B on Be's site next to a vacancy of O in wurtzite BeO [P63mc] (charge +1, atom: Be with 3 O at 1.61 to 1.63 Å, 1.7 Å from the defect) was studied in HSE06 ΔSCF on r2SCAN geometries (remark: such values missed their lab check, which had only other elements), where its Be 1s core-level binding energy shift from the defect-free crystal equals 0.52 eV.

A complex of a substitutional beryllium impurity at the aluminum site and a substitutional silicon impurity at the aluminum site (Be_Al–Si_Al) in zinc blende aluminum arsenide [F-43m, No. 216] (charge 0, atom: Be with 4 As at 2.29 to 2.35 Å, part of the defect) was studied in HSE06 ΔSCF on r2SCAN geometries (remark: such values missed their lab check, which had only other elements; one k-point can split like atoms by about 0.3 eV), where its Be 1s binding energy minus that of beryllium substituting for aluminum in charge state -1 equals 0.37 eV.